DFT results

- polar Pca2₁ Hf0.5Zr0.5O2 containing Al on 6.25% of cation sites together with compensating O-site vacancies on 1.56% of O sites, (111) film, 0% biaxial strain, Hf15Zr15Al2O63 SQS cell, homogeneous polarization switching via Pbcm with O crossing the cation planes: r²SCAN+rVV10 transition-state volume per cation 32.61 Å3, computed band gap (at the transition state) 3.8 eV
- wz-Al0.67Sc0.33N with a cation-site Ga concentration of 33.3%, zero stress, one Sc16Al16Ga16N48 SQS supercell, best unconstrained minimum-energy path found for switching 48 f.u.: r²SCAN+rVV10 transition-state volume per cation 23.97 Å3, saddle-point c/a ratio 1.537, computed band gap (at the transition state) 3.1 eV